- K2CaCu6O2(AsO4)4 in C2: DFT-r2SCAN enthalpy of formation -1.40 eV per atom
- CrFeAs2 in Pnnm: DFT-r2SCAN enthalpy of formation -0.21 eV per atom
- MgFeIn4 in Pmma: DFT-r2SCAN enthalpy of formation 0.06 eV per atom
- Mg2Ni3Si2 in Pmma: DFT-r2SCAN enthalpy of formation -0.41 eV per atom
- GdIrGe2 in Immm: DFT-r2SCAN enthalpy of formation -0.85 eV per atom
- Ti3In in Pm-3n: DFT-r2SCAN enthalpy of formation -0.18 eV per atom
- TaPd12Au3 in P4/mmm: DFT-r2SCAN enthalpy of formation -0.20 eV per atom
- V6IrSi in Pm-3: DFT-r2SCAN enthalpy of formation -0.52 eV per atom
- LaPdAgGe2 in I-4m2: DFT-r2SCAN enthalpy of formation -0.69 eV per atom
- KCuMnCl5 in C2/c: r²SCAN+U+rVV10 enthalpy of formation -1.42 eV per atom
- Rb2LaThS4 in P2/m: r²SCAN+rVV10 enthalpy of formation -2.05 eV per atom
- DyCdGa in P-62m: DFT-r2SCAN enthalpy of formation -0.61 eV per atom
- ScAl3Ge3 in R-3: DFT-r2SCAN enthalpy of formation -0.28 eV per atom
- K11Mn4O16 in I-42m: r²SCAN+U enthalpy of formation -1.78 eV per atom
- PdCu6 in R-3m: DFT-r2SCAN enthalpy of formation -0.01 eV per atom
- CsAcTiS4 in P2_1/m: r²SCAN+rVV10 enthalpy of formation -1.96 eV per atom
- V6Cr5Si in Immm: DFT-r2SCAN enthalpy of formation -0.10 eV per atom
- Pd4AgZn3 in Pmmm: DFT-r2SCAN enthalpy of formation -0.47 eV per atom
- CuCr4Se8 in F-43m: DFT-r2SCAN enthalpy of formation -0.68 eV per atom
- NbNiIn in F-43m: DFT-r2SCAN enthalpy of formation -0.18 eV per atom
- Pt2TiSi in Cmcm: DFT-r2SCAN enthalpy of formation -0.94 eV per atom
- ZnCoGeO4 in P4_122: r²SCAN+U enthalpy of formation -1.73 eV per atom
- Ba2SmCu3O6 in P4/mmm: r²SCAN+U enthalpy of formation -2.18 eV per atom
- Mg2In2S5 in R3m: r²SCAN+rVV10 enthalpy of formation -1.08 eV per atom